WC run on Cu2CN2 (I4/mmm) finished: volume = 12.0 Å³ per atom